According to PBEsol, Cu₂InGa₅P₄S₄ (space group I4̄2m) has a mixing energy relative to CuIn₃P₂S₂ and CuGa₃P₂S₂ in the P4̄m2 structure of 13.04 meV atom⁻¹.
According to SOGGA11, Cu₂In₃Ga₃P₄S₄ (space group I222) has a mixing energy relative to CuIn₃P₂S₂ and CuGa₃P₂S₂ in the P4̄m2 structure of 0.925 meV atom⁻¹.